First-principles data

Within HSE06@PBE, trigonal InBPSb (P3m1, #156) is found to have a computed direct band gap of 1.056 eV. trigonal Ta3VZr4C4N4 (P3m1, #156) was studied in SevenNet-l3i5 (machine-learned potential), where its average volume per atom equals 12.0 Å3/atom. Within r2SCAN+rVV10, a neutral O interstitial in B6PN5 (P31m) (36-atom cell) is found to have a computed maximum bandgap in the neighbourhood of the Fermi energy of 2.743 eV and a computed HOMO-LUMO energy gap ΔE_HL of 2.743 eV. The (100) surface of Ni2GeSi (P21) (9.2 Å film) was studied in LDA, where its density of states N(E) averaged over approximately E_F ± 0.2 eV equals 0.384 states/eV per atom. The (0001) surface of Pt2Sn3 (P63/mmc) (6.5 Å film) was studied in PW91 (remark: doubtful), where its density of states N(E) averaged over approximately E_F ± 0.2 eV equals 0.435 states/eV per atom. Within MACE-MPA-0+D3(BJ) (machine-learned potential), a neutral missing Hg atom (VHg) in orthorhombic Hg2SiO4 (Fddd, #70) (28-atom cell, from the pure elements) is found to have an E_f of 2.98 eV. A neutral Ta-on-vanadium antisite (Ta_V) (site 1 of 3) in trigonal TaVN2 (P3, #143) (36-atom cell) was studied in LDA (remark: doubtful), where its density of states N(E) averaged over approximately E_F ± 0.4 eV equals 0.312 states/eV per atom. Within WC, the (110) surface of TaNb3 (Fm-3m) (7.0 Å film) is found to have a work function Φ of 4.99 eV. Mo3InTe3 (P63/m) was studied in PBEsol (remark: doubtful), where its Voigt–Reuss–Hill shear modulus equals 25.97 GPa, its Young's modulus (Voigt–Reuss–Hill average) equals 64.80 GPa, its stiffness matrix element C11 equals 49.69 GPa, its stiffness matrix element C12 equals 19.42 GPa, its stiffness matrix element C13 equals 29.02 GPa and its stiffness matrix element C33 equals 207.1 GPa. Within optB88-vdW, the (100) surface of MnP-type ZrTe (Pnma) (7.4 Å film) is found to have a density of states N(E) averaged over approximately E_F ± 0.2 eV of 0.649 states/eV per atom. Within PBE, neutral interstitial Zn (Zn_i) in zincblende zinc sulphide (32-atom cell, Zn-rich) is found to have an E_f of 3.71 eV. The (11-20) surface plane of trigonal KLiNb2Se4 (P-3m1, #164) (3.5 Å film) was studied in PBEsol, where its work function Φ equals 3.82 eV. Within PBEsol, the (11-20) surface of wurtzite HgTe (P63mc) (6.9 Å film) is found to have an EA of 3.99 eV. As measured, HgTe (F-43m) has an electron affinity of 5.5 eV. A Fe-for-Ga substitution (FeGa) (site 4 of 5) in monoclinic InGa5As6 (Cm, #8) (10% Fe) was studied in PBE (remark: doubtful: the moment doesn't fit the electron count, so bands are partly filled on this k-mesh), where its computed HOMO-LUMO energy gap ΔE_HL equals 0.000 eV. monoclinic GeSiS2O2 (C2, #5) was studied in PBEsol (remark: doubtful: the cell and its end members may not have kept one structure), where its ΔH_mix relative to GeSiO4 (I-4) and GeSiS4 (I-4) equals 66.44 meV/atom. AuCu3-type LaBi3 was studied in PBEsol, where its average volume per atom equals 30.1 Å3/atom.